| Crystal | Symmetry | Method | Remark | Result |
|---|---|---|---|---|
| PbSnP2 | No. 187 | PET-MAD-S 1.6 (machine-learned potential) | - | average volume per atom 27.5 Å3/atom |
| InGaN2 | P3m1 | vdW-DF | without LO-TO splitting | maximum zone-center phonon frequency (no LO-TO splitting) 587 1/cm |
| MnSe | No. 194 | revPBE | not the ground state; doubtful: it relaxed to a cell whose proportions differ from the given one's by over 8% | lowest optical phonon frequency at Γ (imaginary shown as negative) 92.60 1/cm |
| Sr2CdAlBi4 | No. 119 | TPSS | - | density of states within about 0.2 eV of the Fermi energy 0.241 states/eV per atom |